DFT results

Task: estimate the DD-PBE0 result for a single N-for-O substitution in an amorphous InGaZnO4 model obtained by cooling at 270 K ps⁻¹ (E_F = E_C, relative to ½N2 and ½O2, O site bonded in the pristine host to Zn at 1.89, 1.95 and 2.10 Å and In at 2.17 Å) (remark: a learned potential made the glass; not checked against measurements, and a related check on crystals missed; one site in one model).
Answer: defect formation energy, q = +1 5.79 eV and defect formation energy, q = -1 2.97 eV